Cr5O12 (space group Pbcn, No. 60) by r2SCAN+U -> maximum on-site magnetic moment 2.33 μB, μ0M 0.00 T, FM stabilisation energy against the most favourable competing order -12 meV per magnetic atom
K2Mg2Si2O7 (space group P-31m, No. 162) by G0W0 with the Bethe-Salpeter equation (from r2SCAN) -> calculated optical gap E_opt from G_0W_0 plus the Bethe-Salpeter equation 7.98 eV, G0W0-BSE energy of the first direct exciton 7.98 eV, calculated electron–hole binding energy counted in the optical gap E_opt 0.69 eV
Sb2TeSe2 (space group R3m, No. 160), start: HSE06 by G0W0 from HSE06 with spin-orbit coupling -> calculated bandgap 0.32 eV
CuCdGaS3 (space group Cm) by r2SCAN+rVV10 -> formation energy -0.71 eV per atom